First-principles data

[PBE] TiMoGe2Si2 (F222): formation energy = -0.35 eV per atom
[HSE06@PBE] monoclinic HfO2 (P21/c), (001) face, 10.3 Å thin film: IP = 8.32 eV
[rev-vdW-DF2] orthorhombic GeSe, free-standing 2D crystal, 3L: average nearest-neighbor distance = 2.568 Å, separation of the outermost nuclei along the surface normal = 13.67 Å, average spacing between neighboring layers = 5.526 Å
[PBEsol] Nb3Ga2 (P4/mbm), neutral Nb vacancy (4-fold site), 30-atom cell, Ga-rich: formation energy = 3.04 eV
[PET-MAD-S 1.6 (machine-learned potential)] Ga2TeSe, neutral antisite Se on the Ga sublattice (next to 1 Ga and 3 Se) in a sheet, 36-atom cell, chemical potentials of the pure elements: formation energy = 2.23 eV
[PBE] InGaO3 (R-3), (0001) surface, 9.4 Å film: CBM depth below vacuum = 4.37 eV
[PBE0@PBE] rock-salt BaS (Fm-3m), (110) face, 17.8 Å thin film: CBM depth below vacuum = 1.50 eV [experiment: BaS (cubic, Fm-3m): electron affinity 0.84 eV (800 K)]
[r2SCAN] TiMoAl4 (Amm2), Zn dopant on an Al site (site 3 of 4), site fraction 1/24: electronic DOS in a window of about ±0.4 eV centered on the Fermi energy = 0.548 states/eV per atom